Computed values

Task: estimate the r²SCAN result for MnSe [Pm-3n].
Answer: heat of formation -0.65 eV per atom
Experiment gives MnSe (α, Fm-3m) a formation enthalpy of -174.2 kJ/mol, or -0.9027 eV/atom (298.15 K, weighted average of high-temperature measurements, vapour pressure and emf).

Task: estimate the HSE06+D3 result for ScCrS3 [No. 182].
Answer: max. atomic moment 2.69 Bohr magnetons, saturation magnetic polarisation Js 0.00 T and energy of the lowest non-ferromagnetic order relative to the ferromagnetic state -92 meV per magnetic atom

Q: What does r2SCAN+rVV10 give for ScAcS3 [No. 62]?
A: The calculated density is 5.17 g/cm^3, the signed distance to the hull of all other phases (positive above) is -53 meV atom⁻¹ and the cohesive energy is 5.91 eV per atom.

Task: estimate the r2SCAN+U result for ZnFeGaO4 [No. 74].
Answer: magnetic moment 0.00 μ_B/atom

Q: What does r²SCAN give for Pt6TlGe [No. 121]?
A: The incompressibility is 203 GPa.

Task: estimate the r2SCAN+rVV10 result for Ba2(OH)4·3H2O [No. 6].
Answer: calculated density 3.51 g/cm^3, signed distance to the hull of all other phases (positive above) 41 meV atom⁻¹ and cohesive energy 4.04 eV per atom

Q: What does GGA-PBE give for Sc5NiSi4 [No. 63]?
A: The V/N is 18.1 Å3/atom.

Task: estimate the GGA-PBE result for michenerite (BiPdTe).
Answer: V/N 25.8 Å3/atom